Calculations on a single Mo adatom on Cu(110) under 1.5% of biaxial compression with r²SCAN+rVV10 (remark: not checked against measurements; the adatom is metastable, as it's lower once it enters or rearranges the surface; functionals disagree on its spin) yield a ΔE_hop, easy direction of 0.141 eV, a hopping diffusion barrier along the second easiest direction of 1.231 eV and an Ea for exchange with a surface atom of 0.184 eV.